Calculated properties

The (010) surface of TiNbSi2 [Cmmm] (4.5 Å film) was studied in DFT-LDA, where its DOS near E_F (about ±0.2 eV) equals 0.646 states/eV per atom.
CsC₈ [P6/mmm, hexagonal] was studied in DFT (PBEsol), where its DOS near E_F (about ±0.2 eV) equals 0.223 states/eV per atom.
Ge₃Sn [P2₁/m, monoclinic] was studied in DFT (PBEsol), where its DOS near E_F (about ±0.2 eV) equals 0.141 states/eV per atom.
the Ru₂Rh(001) surface [C2/c, monoclinic] (8.5 Å thick film) was studied in DFT (PBE), where its DOS near E_F (about ±0.2 eV) equals 1.190 states/eV per atom.
Within DFT-LDA, the FeB-type TiSi(001) surface (5.0 Å thick film) is found to have a DOS near E_F (about ±0.2 eV) of 1.255 states/eV per atom.
Within optB88-vdW, a nanosheet of TaMoS₄ [Pm, monoclinic] (1-layer) (remark: doubtful: the average over energy may be far from the value at the Fermi level itself, and can even change the other way) is found to have a DOS near E_F (about ±0.2 eV) of 0.433 states/eV per atom.
Within r2SCAN+rVV10, a nanosheet of CuSe [P4/nmm, tetragonal] (3 ML) is found to have a DOS near E_F (about ±0.2 eV) of 0.707 states/eV per atom.
Zr₃RhCu₂ [Cmmm, orthorhombic] was studied in DFT (PBEsol), where its DOS near E_F (about ±0.2 eV) equals 0.879 states/eV per atom.
Ti [Fm3̄m, cubic] was studied in PW91, where its DOS near E_F (about ±0.2 eV) equals 1.724 states/eV per atom and its mean Fermi speed equals 3.407 10⁵ m/s.
the h-TiAl₂(100) surface (7.9 Å thick film) was studied in r2SCAN meta-GGA, where its DOS near E_F (about ±0.2 eV) equals 0.674 states/eV per atom.
Within DFT (PBEsol), a (110) thin film of NiZn (with a thickness of about 8 Å) is found to have a DOS near E_F (about ±0.2 eV) of 0.478 states/eV per atom.
Within r2SCAN+D3(BJ), Al is found to have a DOS near E_F (about ±0.2 eV) of 0.343 states/eV per atom and a mean Fermi speed of 15.39 10⁵ m/s.
Within DFT-LDA, ZrSeTe [P3m1, trigonal] is found to have a DOS near E_F (about ±0.2 eV) of 0.260 states/eV per atom and a mean Fermi speed of 4.277 10⁵ m/s.
the BaCo₂As₂(101) surface [I4/mmm, tetragonal] (11.0 Å thick film) was studied in DFT (PBE), where its DOS near E_F (about ±0.2 eV) equals 0.808 states/eV per atom.
Within DFT (PBEsol), InBi [P6₃/mmc, hexagonal] is found to have a DOS near E_F (about ±0.2 eV) of 0.593 states/eV per atom.
ScTaFe [Fmmm] was studied in DFT (PBEsol), where its DOS near E_F (about ±0.2 eV) equals 1.085 states/eV per atom.